Simulation summary

Crystal & Case & Functional & Remark & Result \\
\hline
N vacancy near the Si$_3$N$_4$/polar-GaN interfaces & 1.5 Å from the Ga-face GaN (0001) interface (interface 1) into the amorphous Si$_3$N$_4$, bonded to 1 Ga + 2 Si & r2SCAN & one site in one model; the defect moves or rebonds away from this site; the same calculation in HSE06 missed its lab check & thermodynamic charge transition level ε(+1/-1) referenced to the GaN valence band maximum 1.67 eV \\
an N vacancy near the interface of pseudomorphic Al0.25Ga0.75N on GaN(0001) & 6.2 Å into the GaN from interface 2, the N face, (000-1), of GaN against Al0.25Ga0.75N, at a site bonded to 4 Ga & HSE06 & one site in one model; this method missed its lab check & thermodynamic charge transition level ε(+3/+1) referenced to the GaN valence band maximum 0.45 eV; trap depth below the GaN conduction band edge, +3/+1 transition 2.76 eV; thermodynamic charge transition level ε(+3/+1) referenced to the Al$_{0.25}$Ga$_{0.75}$N valence band maximum 0.61 eV; trap depth below the Al$_{0.25}$Ga$_{0.75}$N conduction band edge, +3/+1 transition 3.11 eV; thermodynamic charge transition level ε(+1/0) referenced to the GaN valence band maximum 3.10 eV; trap depth below the GaN conduction band edge, +1/0 transition 0.11 eV \\
near-interfacial oxygen vacancy in the Al$_2$O$_3$/GaN(0001) system & N-face (000$\bar{1}$) GaN/a-Al$_2$O$_3$ interface 2, site 3.2 Å into the Al$_2$O$_3$, bonded to 3 Al & HSE06 & one site in one model; the glass itself may hold the carrier; includes a wider rearrangement of the stack; not converged with the cell's size; a lower structure may be missing; this method missed its lab check & thermodynamic charge transition level ε(+2/+1) referenced to the GaN valence band maximum 2.79 eV; trap depth below the GaN conduction band edge, +2/+1 transition 0.42 eV; (+2/+1) charge transition level above the VBM of amorphous Al$_2$O$_3$ 3.90 eV; E$_C$ − E$_t$ (+2/+1, a-Al$_2$O$_3$) 1.54 eV \\
unsaturated bond on a Ga atom bonded to three N atoms, close to the interface of SiO$_2$ on the polar faces of GaN & Ga-face GaN(0001)/SiO$_2$, interface no. 1, 0.7 Å on the GaN side & TASK & one site in one model; the same calculation in HSE06 failed its lab check on Si and SiC & thermodynamic charge transition level ε(+1/0) referenced to the GaN valence band maximum 2.44 eV \\